DFT results

compound & symmetry & system & functional & remark & result \\
\hline
3C-silicon carbide & F4̄3m & substitutional gold on the silicon site, 3C polytype, charge -1, spin 1, about C3v symmetry, nucleus: C with 3 Si at 1.83 to 1.85 Å and 1 Au at 2.14 Å, 2.14 Å from the atom with the most spin, mean of 3 alike & r2SCAN on HSE06 geometries & the ground state is unsure; in a test radical the isotropic part was over 25% off the all-electron value & isotropic ¹³C hyperfine coupling constant 27.2 MHz; dipolar ¹³C hyperfine coupling constant T (A∥ = a_iso + 2T) 14.5 MHz \\
cubic diamond (carbon) & - & aluminum-vacancy pair (Al_C–V_C), charge 0, spin 1/2, about Cs symmetry, nucleus: C with 3 C at 1.51 to 1.53 Å and 1 Al at 1.98 Å, 4.04 Å from the atom with the most spin & HSE06 & - & isotropic ¹³C hyperfine coupling constant 58.5 MHz; dipolar ¹³C hyperfine coupling constant T (A∥ = a_iso + 2T) 17.3 MHz; Voronoi spin population of the atom 0.145 electrons; net s-electron spin within the atom's projector augmented-wave sphere 0.011 electrons; p-projected spin magnetization within the atom's PAW sphere 0.093 electrons \\